DFT results

compound & space group & system & theory & signed HSE06+SOC energy gap of the underlying bands (negative = overlap) [eV] \\
\hline
Heusler AlRu2Ta & Fm-3m & temperature: 300, bands: hse06, doping: 20 & r²SCAN's bands fitted to HSE06's (with spin-orbit coupling) & 0.40 \\